r2SCAN+SOC run on MgLaCu(10-10) surface (P-62m), 19.8 Å film (remark: doubtful: it includes the strain energy of another functional's geometry) finished: E_surf = 1.09 J/m²
r2SCAN+rVV10+SOC run on MgCdHgS3 (Imm2), (010) surface, 8.2 Å film (remark: doubtful: it includes the strain energy of another functional's geometry) finished: E_surf = 0.55 J/m²
r²SCAN run on Ca2AlSi (Amm2), (010) surface, 6.6 Å film finished: E_surf = 0.99 J/m²
PBEsol+SOC run on Sr2IrCuO6(100) surface (I4/m), 5.3 Å film (remark: not the ground state; doubtful: it includes the strain energy of another functional's geometry) finished: E_surf = 0.95 J/m²
r2SCAN+SOC run on La3AuZn2(110) surface (P4/mmm), 5.3 Å film (remark: doubtful: it includes the strain energy of another functional's geometry) finished: E_surf = 0.89 J/m²
SevenNet-l3i5 (machine-learned potential) run on Au3Ag(0001) surface (P63/mmc), 4.8 Å film finished: E_surf = 0.70 J/m²
HSE06 run on CoNi2Se4(010) surface (C2/m), 7.2 Å film (remark: doubtful: it includes the strain energy of another functional's geometry) finished: E_surf = 0.44 J/m²
HSE06 run on V5GaGe2(101) surface (I4/mcm), 10.6 Å film (remark: doubtful: it includes the strain energy of another functional's geometry) finished: E_surf = 2.05 J/m²
vdW-DF-C09 run on MgLaNi2Ga2 (P-3m1), (11-20) surface, 8.4 Å film (remark: doubtful: it includes the strain energy of another functional's geometry) finished: E_surf = 1.59 J/m²
PBEsol run on Sc3Au2Ga4(001) surface (C2/m), 21.9 Å film finished: E_surf = 1.20 J/m²
MACE-MPA-0 (machine-learned potential) run on Mn2Au3Al(110) surface (P4mm), 9.5 Å film finished: E_surf = 0.76 J/m²
BEEF-vdW run on PtSn4(001) surface (P4/nbm), 11.2 Å film (remark: doubtful: it includes the strain energy of another functional's geometry) finished: E_surf = 0.38 J/m²